At the r2SCAN+rVV10 level, a polar o-phase (Pca21) HfO$_{2}$ (101) film with 12 layers of metal ions and vacuum on both sides (polar along c, each face carrying 3 H$_{2}$O per 36 Å² cell, with 1 H⁺ fewer on the positive face and 1 more on the negative face) (remark: not checked against measurements) shows a surface excess stress parallel to the cell edge of length 5.01 Å (positive values indicate tension) of -0.53 N/m, a surface stress τ transverse to the 5.01 Å unit-cell edge (τ > 0 tensile) of 0.36 N/m and a shear surface stress abs(f$_{12}$) (axis 1 along the 5.01 Å lattice vector) of 0.56 N/m.